Computed values

Task: estimate the GW (G0W0 from PBE) result for Li4PCl (R-3m) (-1.5% biaxial strain in the (0001) plane).
Answer: calculated Eg^dir 1.892 eV

Task: estimate the PBE+D3(BJ) result for ordered In0.75Ga0.25P0.75As0.25 (Pmm2, No. 25) (-2.4% biaxial strain in the (001) plane).
Answer: calculated Eg^dir 0.451 eV

Q: What does PBEsol give for wurtzite ZnS (-3% uniaxial strain along [11-20], other dimensions held)?
A: The calculated Eg^dir is 2.156 eV.
In the lab, unstrained ZnS (2H, P63mc) shows a band gap of 3.91 eV (2 K, gap at Gamma).

Task: estimate the r²SCAN result for ordered Ba0.5Sr0.5ZrO3 (Pmm2, No. 25).
Answer: calculated Eg^dir 4.102 eV